Computed values

Task: estimate the PET-MAD-S 1.6 (machine-learned potential) result for the FeB-type HfSi(001) surface (thickness t = 7.8 Å).
Answer: surface energy 2.41 J/m^2

Task: estimate the DFT-LDA result for the SrCdF4(11-20) surface (R-3m) (thickness t = 7.9 Å).
Answer: surface energy 0.73 J/m^2

Task: estimate the r²SCAN result for the gamma-MoC(11-20) surface (P-6m2) (thickness t = 5.8 Å).
Answer: surface energy 3.55 J/m^2

Task: estimate the MACE-MPA-0+D3(BJ) (machine-learned potential) result for the (11-20) surface of GaAlAs2 (P3m1) (4.0 Å film).
Answer: surface energy 0.79 J/m^2

Q: What does GGA-PBE give for the NiAl2(001) surface (Immm) (thickness t = 16.0 Å)?
A: The surface energy is 1.56 J/m^2.

Task: estimate the DFT-LDA result for the ZrSiC2(11-20) surface (P3m1) (thickness t = 6.6 Å) (remark: doubtful: it includes the strain energy of another functional's geometry).
Answer: surface energy 1.56 J/m^2

Q: What does GGA-PBEsol give for the (110) surface of NiAg2Al5 (Pmm2) (4.7 Å film)?
A: The surface energy is 0.82 J/m^2.

Q: What does GGA-PBEsol give for the (100) surface of Ga2AlSbAs2 (Imm2) (8.3 Å film)?
A: The surface energy is 0.65 J/m^2.

Task: estimate the GGA-PBEsol result for the TaMoN2(10-10) surface (P-3m1) (thickness t = 10.0 Å) (remark: doubtful: it includes the strain energy of another functional's geometry).
Answer: surface energy 2.26 J/m^2

Task: estimate the PET-OMat-S (machine-learned potential) result for the NbSeBr(001) surface (F-43m) (thickness t = 5.2 Å).
Answer: surface energy 0.12 J/m^2

Q: What does r2SCAN+rVV10 give for the PtAs(11-20) surface (P6_3/mmc) (thickness t = 3.9 Å) (remark: doubtful: it includes the strain energy of another functional's geometry)?
A: The surface energy is 0.46 J/m^2.

Task: estimate the GGA-PBEsol result for the WC-type TaC(11-20) surface (thickness t = 4.5 Å).
Answer: surface energy 2.93 J/m^2
In experiments on TaC (phase not stated), the mean surface energy is 1.29 J/m² (1373 K).

Task: estimate the r²SCAN result for the AuCuSn8(100) surface (C222) (thickness t = 6.4 Å) (remark: doubtful: it includes the strain energy of another functional's geometry).
Answer: surface energy 0.37 J/m^2

Task: estimate the rev-vdW-DF2 result for the ordered In0.5Al0.5P0.5As0.5(11-20) surface (P3m1) (thickness t = 4.1 Å) (remark: doubtful: it includes the strain energy of another functional's geometry).
Answer: surface energy 0.57 J/m^2

Q: What does GGA-PBE give for the ordered Hf0.5Ti0.5Si(010) surface (P2_1/m) (thickness t = 7.3 Å) (remark: doubtful: it includes the strain energy of another functional's geometry)?
A: The surface energy is 1.86 J/m^2.

Task: estimate the DFT-LDA result for the zinc-blende ZnS(110) surface (thickness t = 11.4 Å) (remark: doubtful: it includes the strain energy of another functional's geometry).
Answer: surface energy 0.66 J/m^2